Simulation summary

Q: What does LAK on r²SCAN geometries give for a Ga atom (bonded to 5 O at 1.87 to 2.04 Å) in a-GaZnO (Ga:Zn = 2:1) (defect-free, melt-quenched sample 5) (remark: such values missed their lab check; a learned potential made the glass)?
A: The ⁷¹Ga quadrupolar coupling constant C_Q is 15.9 MHz.

Task: estimate the LAK on r²SCAN geometries result for a Ga atom (bonded to 4 O; 1.73 Å from the defect) at an O vacancy (charge +2; the missing O was bonded to 1 In and 2 Ga; nearest metals Ga at 1.7 Å, Ga at 2.0 Å, In at 2.5 Å, Ga at 3.0 Å and Ga at 3.0 Å) in a-InGaO (In:Ga = 1:2) (remark: such values missed their lab check; a learned potential made the glass).
Answer: ⁷¹Ga quadrupolar coupling constant C_Q 12.8 MHz

Q: What does LAK on r²SCAN geometries give for a Ga atom (bonded to 4 O; 3.80 Å from the defect) at interstitial H (charge -1; as a hydroxyl; nearest metals In at 2.4 Å, In at 2.5 Å, In at 2.5 Å, In at 2.9 Å and Ga at 3.2 Å) in a-InGaO (In:Ga = 2:1) (remark: such values missed their lab check; a learned potential made the glass; it may ionize in a larger cell; metals trap two of the electrons, and in HSE06 such forms are almost never as stable as charge +1; includes a lasting rearrangement of the glass)?
A: The ⁷¹Ga quadrupolar coupling constant C_Q is 4.1 MHz.

Q: What does LAK on r²SCAN geometries give for a Ga atom (bonded to 5 O at 1.87 to 2.02 Å) in In-Ga-Zn oxide (amorphous, 1:4:1 metal atomic ratio) (defect-free, melt-quenched sample 6) (remark: such values missed their lab check; a learned potential made the glass)?
A: The ⁷¹Ga quadrupolar coupling constant C_Q is -14.6 MHz.

Q: What does r²SCAN give for a Ga atom (with a share of the trapped electrons; neighbours O at 1.89, 1.89 and 1.93 Å; H at 2.02 Å; nearest metal In at 2.70 Å; 1.59 Å from the defect) at an O vacancy holding one H (charge -1; as H on metal; the missing O was bonded to 1 In and 2 Ga; nearest metals Ga at 1.6 Å, Ga at 2.0 Å, In at 2.2 Å, Ga at 3.3 Å and Ga at 3.3 Å) in a-InGaO (In:Ga = 1:5) (remark: such values missed their lab check; a learned potential made the glass; metals trap two of the electrons, and in HSE06 such forms are almost never as stable as charge +1)?
A: The ⁷¹Ga quadrupolar coupling constant C_Q is 24.5 MHz and the asymmetry parameter of the nuclear quadrupole interaction is 0.14.

Task: estimate the r²SCAN result for a Ga atom (bonded to 4 O; 2.35 Å from the defect) at two interstitial H from a split H2 (charge 0; as one H on metal and a hydroxyl; the metals nearest to either H are Zn at 1.9 Å, In at 1.9 Å, Ga at 2.4 Å, In at 2.5 Å and Zn at 3.2 Å) in a-InGaZnO4 at a low density of 4.75 g/cm³ (remark: such values missed their lab check; a learned potential made the glass).
Answer: ⁷¹Ga quadrupolar coupling constant C_Q -18.5 MHz and asymmetry parameter of the nuclear quadrupole interaction 0.16

Task: estimate the r²SCAN result for a Ga atom (bonded to 4 O; to 5 O without the defect; 2.30 Å from the defect) at an O vacancy holding two H (charge +2; as one H on metal and a hydroxyl; the missing O was bonded to 1 In, 2 Ga and 1 Zn; nearest metals Ga at 1.8 Å, Ga at 2.3 Å, In at 2.4 Å, Zn at 2.8 Å and Ga at 3.4 Å) in In-Ga-Zn oxide (amorphous, 2:3:1 metal atomic ratio) (remark: such values missed their lab check; a learned potential made the glass).
Answer: ⁷¹Ga quadrupolar coupling constant C_Q -15.8 MHz and asymmetry parameter of the nuclear quadrupole interaction 0.83

Q: What does LAK on r²SCAN geometries give for a Ga atom (with a share of the trapped electrons; neighbours O at 1.88, 1.88 and 1.94 Å; nearest metal In at 2.67 Å; 1.5 Å from the defect) at an O vacancy (charge 0; the missing O was bonded to 1 In and 2 Ga; nearest metals Ga at 1.5 Å, In at 1.6 Å, Ga at 2.6 Å, Ga at 3.3 Å and In at 3.4 Å) in a-InGaO (In:Ga = 1:1) (remark: such values missed their lab check; a learned potential made the glass; the sign means little, as η is near 1)?
A: The ⁷¹Ga quadrupolar coupling constant C_Q is -14.2 MHz and the asymmetry parameter of the nuclear quadrupole interaction is 0.87.

Task: estimate the LAK on r²SCAN geometries result for a Ga atom (bonded to 5 O; 2.58 Å from the defect) at interstitial H (charge -1; as a hydroxyl; nearest metals Ga at 2.4 Å, Zn at 2.5 Å, Zn at 2.5 Å, Ga at 2.6 Å and Ga at 2.7 Å) in amorphous Ga-Zn oxide (Ga:Zn = 5:1) (remark: such values missed their lab check; a learned potential made the glass; metals trap two of the electrons; includes a lasting rearrangement of the glass).
Answer: ⁷¹Ga quadrupolar coupling constant C_Q -11.3 MHz

Q: What does LAK on r²SCAN geometries give for a Ga atom (neighbours O at 1.81, 1.88, 1.90 and 2.25 Å; H at 1.66 Å; nearest metal Zn at 2.75 Å; 1.66 Å from the defect) at an O vacancy holding one H (charge -1; as H on metal; the missing O was bonded to 2 Ga and 1 Zn; nearest metals Zn at 1.7 Å, Ga at 1.9 Å, Zn at 2.5 Å, Zn at 3.0 Å and Ga at 3.1 Å) in a-GaZnO (Ga:Zn = 1:1) (remark: such values missed their lab check; a learned potential made the glass; metals trap two of the electrons; includes a lasting rearrangement of the glass)?
A: The ⁷¹Ga quadrupolar coupling constant C_Q is -17.9 MHz and the asymmetry parameter of the nuclear quadrupole interaction is 0.13.

Q: What does r²SCAN with semicore states give for a Ga atom (bonded to 5 O at 1.86 to 2.19 Å) in non-crystalline Ga2O3 (defect-free, melt-quenched sample 6) (remark: such values missed their lab check; a learned potential made the glass)?
A: The ⁷¹Ga quadrupolar coupling constant C_Q is 9.2 MHz.

Task: estimate the LAK on r²SCAN geometries result for a Ga atom (bonded to 5 O; to 4 O without the defect; 3.20 Å from the defect) at an O vacancy (charge +2; the missing O was bonded to 2 In, 1 Ga and 1 Zn; nearest metals In at 2.5 Å, Zn at 2.5 Å, In at 2.6 Å, Ga at 3.1 Å and Ga at 3.1 Å) in In-Ga-Zn oxide (amorphous, 3:2:1 metal atomic ratio) (remark: such values missed their lab check; a learned potential made the glass).
Answer: ⁷¹Ga quadrupolar coupling constant C_Q -18.6 MHz